Formula  Case  Method  Remark  Mean H nearest-neighbour bond length [Å]  min. NN distance of H [Å]  Maximum nearest-neighbour distance of H [Å]  H offset from the regular lattice position [Å]  Mean radius R_1 of the replaced atom's first coordination shell in the dopant-free host [Å]  Average linear lattice strain if the cell were allowed to relax [%]
H:MgZnO2 (Pmc2₁) at [H] = 6.6×10²⁰ cm⁻³, i.e. 1.56% of the O sites  ordered alloy, periodic array of neutral dopants, site beside 2 Mg and 2 Zn, at the undoped r2SCAN lattice, site symmetry m  r2SCAN meta-GGA  not checked against measurements; another form is close in energy, and other methods may prefer it  2.106  1.948  2.299  0.15  1.977  0.131